First-principles data

PBE+D3(BJ) gives wurtzite CdSe (P63mc) (remark: without LO-TO splitting) an ω_max(Γ) of 186 cm^-1.